Computed values

We ran r2SCAN meta-GGA on the (11-20) rhombohedral Al₅As₂Sb₃ surface (space group R3m) (8.4-Å-thick slab) and found that its surface energy is 0.6 J/m².

When the (100) tetragonal Na₂BaSiSe₄ surface (space group I-42m) (11.1-Å-thick slab) is calculated with r2SCAN+SOC (remark: doubtful: it includes the strain energy of another functional's geometry), the surface energy is 0.4 J/m².

We ran HISS on the (010) monoclinic Ag₂HgSiSeTe₃ surface (space group Cm) (13.1-Å-thick slab) (remark: doubtful: it includes the strain energy of another functional's geometry) and found that its surface energy is 0.3 J/m².

We ran DFT (PBEsol) on the (100) tetragonal LaIrPtSi₂ surface (space group P4/nmm) (8.4-Å-thick slab) and found that its surface energy is 1.7 J/m².